Calculations on ε-Au₃In ((101) top surface, in-plane current perpendicular to [010], single crystal, fully diffuse surfaces, setting with a < b) with r2SCAN + a Boltzmann size-effect model (remark: not checked against measurements; its bulk resistivity comes from a calculation that missed its lab check) yield a resistivity at 295 K for a film thickness of 5 nm of 21.1 μΩ·cm, a resistivity at 295 K for a film thickness of 10 nm of 16.0 μΩ·cm and a resistivity at 295 K for a film thickness of 20 nm of 13.4 μΩ·cm. With GGA-PBEsol, we obtain for random substitution of nitrogen by hydrogen in TaN (space group Fm3̄m, No. 225) (2.9 defects per 100 lattice sites, i.e. 6% of the N sublattice) (remark: the perfect host distorts too) a density of 15.4 g/cc and a volume change relative to the perfect crystal with the same number of lattice sites (uncertainty at least 0.5 percentage points) of -0.4 %. With PBE0-D3(BJ)//ωB97X-D3(BJ), we obtain for the gas-phase dissociative electron attachment e⁻ + ZrMeF3 → ZrF3⁻ + CH3 (remark: not checked against measurements) a thermochemical onset at 0 K of 2.19 eV. Calculations on the Al(111)/wz-Al₀.₆₇Sc₀.₃₃N(0001)/Al(111) heterostructure under short-circuit conditions (8 cation planes thick, ordered alloy with zigzag chains of the rarer cation, fcc Al strained to fit the film, abrupt single-domain model, with 2/3 N added for each outermost cation at its top interface) with PBEsol with a finer k-mesh on r2SCAN+rVV10 geometries (remark: not checked against measurements; an electrode reconstructed) yield an energy per unit area for upward polarization relative to downward of -0.18 J m-2. Calculations on an adlayer of MoCp on Mo(111) (surface cell area 1.55 nm²) with optB88-vdW//rev-vdW-DF2 (remark: not checked against measurements) yield a mean formation energy per adsorbate at 0.6 per nm², against Mo(s), CH₄(g) and H₂(g) of 3.36 eV, a mean formation energy per adsorbate at 1.3 per nm², against Mo(s), CH₄(g) and H₂(g) of 3.39 eV, a mean formation energy per adsorbate at 1.9 per nm², against Mo(s), CH₄(g) and H₂(g) of 3.52 eV, a mean formation energy per adsorbate at 2.6 per nm², against Mo(s), CH₄(g) and H₂(g) of 3.56 eV, a mean formation energy per adsorbate at 3.2 per nm², against Mo(s), CH₄(g) and H₂(g) of 3.86 eV and a mean formation energy per adsorbate at 3.9 per nm², against Mo(s), CH₄(g) and H₂(g) of 4.19 eV. Calculations on a surface Ga atom (bonded to 6 O; 1.5 Å below the surface's top heavy atom; one of 4 alike) of beta-Ga₂O₃ (010) (clean surface) with HSE06 ΔSCF on r2SCAN+rVV10 geometries (remark: its lab check passed, but had no case like this; the surface is metastable, as it has a lower form) yield a Ga 2p3/2 binding energy shift relative to the substrate peak of 0.00 eV. With HSE06 on r2SCAN geometries, we obtain for an In atom (bonded to 5 O at 2.07 to 2.23 Å) in amorphous InGaZnO4 of low density (5.53 g/cm³) (defect-free, quenched sample 4) (remark: such values missed their lab check, which had only other elements; a learned potential made the glass) a C_Q(¹¹⁵In) of 133 MHz. Calculations on CH₃C(CH₂)OH surface species on a CoSi₂(111) slab with silicon termination with RPBE//rev-vdW-DF2 (remark: the same calculation in rev-vdW-DF2 missed its lab check) yield an adsorption energy, with more negative values meaning stronger binding of -0.09 eV and an E_form (ref. CH₄(g), H₂O(g), H₂(g)) of 3.63 eV. Calculations on the reaction Si2H6(g) → Si2H5* + H* (dissociative adsorption; Si2H5 goes to the C atom and H to the Si atom) at the two atoms of one dimer (bare Si and bare C) on unpassivated, adsorbate-free Si(001) surface, 2×1 (2.36 nm² surface cell) with transition-state theory on r2SCAN+rVV10 (remark: this method missed its lab check on barriers) yield a decadic logarithm of the rate per available site in 1/s, from the gas phase over the barrier, at 1 Torr and 400 °C of 3.9, a decadic logarithm of the rate per available site in 1/s, from the gas phase over the barrier, at 1 Torr and 600 °C of 3.4, a decadic logarithm of the rate per available site in 1/s, from the gas phase over the barrier, at 1 Torr and 800 °C of 3.2, a decadic logarithm of the rate per available site in 1/s, from the gas phase over the barrier, at 1 Torr and 1000 °C of 3.1, a log10(k/s⁻¹) from the adsorbed state at 400 °C of 11.5 and a log10(k/s⁻¹) from the adsorbed state at 600 °C of 11.6. Calculations on O vacancy with 2 added F atoms near the amorphous Al₂O₃/amorphous InGaZn₄O₇ interface (within non-crystalline Al₂O₃, 0.2 Å from interface no. 1) with r²SCAN (remark: one site in one model; a nearby site is lower; a lower state of another sort isn't counted; a lower structure may be missing; not checked against measurements) yield a binding energy (positive if bound) relative to 2 separate atoms of interstitial F 7.0 Å into the amorphous InGaZn₄O₇, Fermi level at the VBM of amorphous InGaZn₄O₇ of 0.85 eV, an interstitial-F binding energy (positive if bound) relative to 2 separate F_i 7.0 Å into amorphous InGaZn₄O₇, Fermi energy at the a-InGaZn₄O₇ gap center of 0.85 eV and an E_bind (>0 if bound) with respect to 2 separate F_i at 7.0 Å inside a-InGaZn₄O₇, EF at the a-InGaZn₄O₇ conduction-band minimum of 0.85 eV. Calculations on an (100)-oriented 180° domain boundary in polar orthorhombic ZrO₂, space group Pca2_1 (under -1% biaxial strain in the plane perpendicular to the polar axis, tetragonal pattern retained, polar layers displaced by ½ unit cell) with HSE06 on r2SCAN+rVV10 geometries (remark: not checked against measurements; no true barrier, as the top lies below an end in this method) yield a barrier to translate the whole wall by one step with each O remaining in its original cation tetrahedron of -2.7 mJ/m². Calculations on NH₃ on CsCl-type RuSi(110) terminated by both Ru and Si with rev-vdW-DF2 yield a d(N_ads–Ru_surf), shortest of 2.23 Å and an internal N-H bond length of the adsorbate of 1.02 Å. Calculations on the splitting of adsorbed CH₂CHC into adsorbed CHCHC and one hydrogen adatom on the silicon-terminated (101̄1) plane of hexagonal MoSi₂ with harmonic transition-state theory on optB88-vdW//rev-vdW-DF2 (remark: the same calculation in rev-vdW-DF2 missed its lab check on barriers) yield a log10(kf/s⁻¹) at 200 °C of 7.0, a log10(kf/s⁻¹) at 300 °C of 8.0, a log10(kf/s⁻¹) at 400 °C of 8.7 and a log10 of the reverse reaction rate per site in s⁻¹ at unit coverages and 300 °C of 4.6. With ωB97M-V//ωB97X-D3(BJ), we obtain for the gas-phase dissociation Zr(NEtMe)⁻ → Zr⁻ + NEtMe (remark: not checked against measurements; an atom's spin-orbit lowering may be too small) an E_diss at 0 K of 3.53 eV. With r2SCAN-D4/SMD//B3LYP-D4 with no outer waters, we obtain for the aqueous conversion of [Zr(CO3)(OH)2(H2O)3] (pentagonal bipyramidal, singlet, ligand bound by 2 O) to [Zr(CO3)(OH)2(H2O)2] (trigonal prismatic, singlet, ligand bound by 2 O) (balanced by liquid water; ligand, in any protonation state: carbonate) (remark: not checked against measurements) a standard free energy change ΔG° at 25 °C of 20.0 kJ/mol. With r²SCAN, we obtain for LiPtGa₂ (space group Fm3̄m, No. 225) (remark: not checked against measurements) a squared Drude plasma energy of 53.5 eV². Calculations on tricarbonyl(trimethylenemethane)ruthenium adsorbed on a full inhibitor layer of acetylacetone (enol) (bound by Hacac → C5H7O2* + ½ H2; 3.4 per nm²) on bare TiN(100) (1.78 nm² cell) with transition-state theory on optB88-vdW//r2SCAN+rVV10 (remark: not checked against measurements; its electronic state is in doubt; with estimated vibrations) yield a log10(k_des/s⁻¹) for molecular desorption at 150 °C of 11.9 and a log10(k_des/s⁻¹) for molecular desorption at 250 °C of 13.0. Calculations on Sr-doped polar orthorhombic HfO₂ (Pca2₁) with Sr on 3.12% of cation sites and charge-compensating vacancies on 1.56% of O sites ((001)-oriented film at +2% biaxial strain, single Hf₃₁SrO₆₃ special quasirandom structure) with r2SCAN+rVV10 (remark: not checked against measurements) yield a mean static relative permittivity at constant strain of 23.6, a clamped out-of-plane dielectric constant of the film (static) of 24.3, a mean optical dielectric constant of 4.66, an εaa(0) at fixed strain, a being the long axis of 20.4, a static dielectric tensor component ε22 at constant strain of 26.0 and a static relative permittivity εr along the polar c-axis at constant strain of 24.3. Calculations on the dissociation of SiH₂N(C(CH₃)(NCH₃))(CH₃)* into SiHN(C(CH₃)(NCH₃))(CH₃)* and H* on Co(0001) with rev-vdW-DF2 (remark: this method missed its lab check) yield an activation energy from the adsorbed reactant of 0.13 eV. Calculations on a vacancy of O next to a vacancy of O in α-SnO (space group P4/nmm) (charge 0, atom: Sn with 2 O at 2.30 to 2.33 Å, 2.1 Å from the defect) with r2SCAN ΔSCF (remark: such values missed their lab check, which had only other elements; less sure, as charge may have moved towards the hole) yield a binding-energy shift of the Sn 3d photoemission peak from its position in the defect-free material of -0.89 eV and a core-hole screening component of the tin 3d XPS chemical shift vs. the defect-free crystal of -0.69 eV. With rev-vdW-DF2//r2SCAN+rVV10, we obtain for the ligand transfer O* + SF4 → O-SF3* + F*, which hands F to a top Ti atom (originally bonded to 5 O) on bare anatase TiO2(101) (1.55 nm² cell) (remark: not checked against measurements) an energy of the product relative to the separated reactants of -0.87 eV and a minimum ΔE_rxn over the sites sampled (separated reactants → product) of -0.95 eV. Calculations on the etch step *HfCl3 + *O + HF(g) + H2O(g) → *HfCl3-F + *O-H + H2O(g) (HF splitting its H-F bond over HfCl3 and O, with H2O as the proton's relay) on chlorinated m-HfO₂(1̄11) with 2.3 terminal and 6.9 bridging Cl per nm² (1.31 nm² surface cell) with ωB97M-V//r2SCAN+rVV10 (remark: not checked against measurements; includes the strain of a crowded layer) yield a ΔE_rxn (separated reactants → separated products) of 0.43 eV and a reaction energy from the separated reactants to the separated products, at the best site found of -0.52 eV. With r2SCAN+rVV10 on rescaled rev-vdW-DF2 geometries, we obtain for Mg in place of one Si atom 1.4 Å below the Si-terminated MnP-type RhSi(011) surface (axes b < a < c) (remark: the same calculation in rev-vdW-DF2 missed its lab check on pure metals) a Mg-for-Si substitution energy vs. solid magnesium and silicon of 1.82 eV and an energy of the impurity at this site relative to the same kind of site 4.2 Å deep (negative means more stable here) of 0.18 eV. Calculations on an O atom (in O3; bonded to O, and to C of the surface; accepting an H bond from O) of reacted O3 (turned into CH3O3 (with CH3 from the slab, on Si)) on TMS-functionalized α-cristobalite SiO₂(101) with 2.4 O-TMS and 2.4 OH per nm² (surface coverage 0.61 nm⁻²) with PBEsol ΔSCF on r2SCAN+rVV10 geometries (remark: its lab check passed, but had no case like this; one of several forms of this termination; other products may be lower; less sure, as electrons probably drifted into a level that the hole pulls down) yield an O 1s core ionization energy (relative to the vacuum level of the surface with no adsorbate, calibrated using one experimental peak) of 539.05 eV and an O 1s binding energy shift relative to the substrate peak of 1.83 eV.